Computed values

r2SCAN run on Zn2SiTe4 (space group I-4), neutral Zn vacancy, Zn-rich finished: formation energy = 2.0 eV
r²SCAN+rVV10 run on defect chalcopyrite CdAl2Se4 (space group I-4), neutral Cd vacancy, Cd-rich finished: formation energy = 3.7 eV
r²SCAN+rVV10 run on Sc5AsTe5 (space group C2/m), neutral Te monovacancy, Te-rich limit finished: formation energy = 3.8 eV
r2SCAN run on Sc3CrO6 (space group R-3), neutral O monovacancy, O-rich limit finished: formation energy = 6.2 eV
r²SCAN+rVV10 run on BaS3 (space group P-421m), neutral S monovacancy, S-rich limit finished: formation energy = 0.9 eV
r²SCAN+rVV10 run on Tm5Te8 (space group C2/m), neutral Te monovacancy, Te-rich limit finished: formation energy = 1.2 eV
r²SCAN+rVV10 run on ZnBeTe2 (space group P-4m2), neutral Zn monovacancy, Zn-rich limit finished: formation energy = 2.5 eV
r2SCAN run on Sc2GeTe4 (space group C2/m), neutral Te monovacancy, Te-rich limit finished: formation energy = 2.7 eV